At the r²SCAN level, Hf3Ni5 (Cmcm) shows a G of 23 GPa and a Young's modulus of 67 GPa.
According to r²SCAN, hexagonal UReB₃ (#194) has a G of 195 GPa and a Young's modulus of 465 GPa.
According to r²SCAN, YAgO2 (R-3m) has a G of 30.9 GPa and a Young's modulus of 85.2 GPa.
According to r²SCAN, hexagonal Hf₂Ga₃C₄ (#194) has a G of 142 GPa and a Young's modulus of 341 GPa.
At the r²SCAN level, orthorhombic Ta₂Nb₃O₁₂ (#60) shows a G of 29 GPa and a Young's modulus of 75 GPa.
According to r²SCAN, tetragonal ZnInAlSe₄ (#82) has a G of 22 GPa and a Young's modulus of 56 GPa.
At the r²SCAN level, Cu2Cd Laves phase (P63/mmc) shows a G of 34 GPa and a Young's modulus of 92 GPa.
According to r2SCAN+rVV10, triclinic In₇RhSe₂₀ (#1) has a G of 11 GPa and a Young's modulus of 27 GPa.
According to r²SCAN, trigonal LaScNiP₂ (#164) has a G of 66 GPa and a Young's modulus of 165 GPa.
According to r²SCAN, tetragonal HgBeSe₂ (#122) has a G of 29 GPa and a Young's modulus of 76 GPa.
At the r²SCAN level, monoclinic Zr₂PdGa₃ (#8) shows a G of 64 GPa and a Young's modulus of 165 GPa.
According to r²SCAN, cubic PdInSb (#216) has a G of 24 GPa and a Young's modulus of 65 GPa.
According to LDA, tetragonal Mg₃Rh₃Ga (#107) has a G of 69 GPa and a Young's modulus of 170 GPa.
At the r²SCAN level, AgCuGeSe3 (Cc) shows a G of 21 GPa and a Young's modulus of 56 GPa.
At the r2SCAN+rVV10 level, Y2Ge2O7 (P21/m) shows a G of 53 GPa and a Young's modulus of 135 GPa.
According to r²SCAN, orthorhombic TmAuAl₂ (#63) has a G of 65 GPa and a Young's modulus of 162 GPa.
According to r2SCAN+rVV10, rhombohedral Tl₃AsSe₃ (#160) has a G of 8 GPa and a Young's modulus of 21 GPa.
At the r²SCAN level, monoclinic TiV₂C₃ (#12) shows a G of 220 GPa and a Young's modulus of 531 GPa.
According to r2SCAN+rVV10, tetragonal NiTh₄S₃ (#139) has a G of 53 GPa and a Young's modulus of 136 GPa.
At the r2SCAN+rVV10 level, rhombohedral PbBi₂S₄ (#166) shows a G of 23 GPa and a Young's modulus of 58 GPa.
According to r2SCAN+rVV10, cubic Ba₇YO₈ (#225) has a G of 42 GPa and a Young's modulus of 108 GPa.
At the r²SCAN level, ScNi (Pm-3m) shows a G of 49 GPa and a Young's modulus of 129 GPa.
According to r²SCAN, trigonal Lu₃SeS₂ (#164) has a G of 45 GPa and a Young's modulus of 118 GPa.
At the r²SCAN level, trigonal AgAl₅ (#164) shows a G of 30 GPa and a Young's modulus of 81 GPa.
At the PBEsol level, orthorhombic LaCu₅Si₃ (#63) shows a G of 58 GPa and a Young's modulus of 152 GPa.
At the r2SCAN+rVV10 level, LaAl2Ge2 (P-3m1) shows a G of 39 GPa and a Young's modulus of 101 GPa.
According to r²SCAN, Chevrel-phase Mo₃Se₄ has a G of 21 GPa and a Young's modulus of 51 GPa.
At the r2SCAN+rVV10 level, monoclinic NiAl₃₁Bi₁₆P₁₆ (#5) shows a G of 33 GPa and a Young's modulus of 84 GPa.
At the r²SCAN level, Pd5Cd3 (Cmmm) shows a G of 40 GPa and a Young's modulus of 109 GPa.
At the r²SCAN level, orthorhombic ordered NbW₀.₅Mo₀.₅ (#71) shows a G of 76 GPa and a Young's modulus of 206 GPa.
At the r²SCAN level, triclinic Ca₁₂(SeO)(O₂)₅F₁₂ (#1) shows a G of 36 GPa and a Young's modulus of 94 GPa.
According to r2SCAN+rVV10, orthorhombic ThSc₂Co (#62) has a G of 34 GPa and a Young's modulus of 87 GPa.